crystal; symmetry; system; method; remark; result
iridium monosilicide (IrSi); P2_13, #198; (100) surface plane; DFT-r2SCAN; -; γ_surf 1.43 J/m2
Cd2Zn2PSeSBr; P222_1, #17; start: r²SCAN; GW (G0W0@r2SCAN); -; theoretical band gap Eg 2.28 eV
LiMg2Hf2TaN6; Fddd; -; DFT-r2SCAN; -; bulk modulus K 189 GPa
gallium sesquitelluride (Ga2Te3); Cc, #9; (010) surface plane; r2SCAN+rVV10; -; γ_surf 0.43 J/m2
Rb2PaTaO6; Fm-3m, #225; -; DFT-r2SCAN; -; net magnetization 0.00 μB/atom
Lu7AgGe4O20; P-1; (-111) surface; DFT-r2SCAN; perhaps lowered by a distortion; γ_surf 1.06 J/m2
Zn3In3As4Te2; P-4m2, #115; -; r2SCAN+rVV10; -; atomic volume 26.9 A^3/atom
Li2MgNi3O8; P6_3mc, #186; -; DFT-HSE06; -; theoretical band gap Eg 2.63 eV
Pd4GaAl4; R-3m, #166; -; DFT-PBEsol; -; enthalpy of formation -0.79 eV atom⁻¹
TbNi2Si3; I4/mmm, #139; -; DFT-r2SCAN; -; "density 6.64 g cm⁻³; formation energy ΔEcp relative to the most competing phases 45 meV/atom; DOS at the Fermi level 0.42 per eV per atom"
(0001)-oriented Ca2Sm3Pt3 surface; P6_3/mcm, #193; -; DFT-r2SCAN; -; electron work function 2.72 eV
Ba2BiNbO6; Cmc2_1, #36; -; LAK; -; atomic volume 20.0 A^3/atom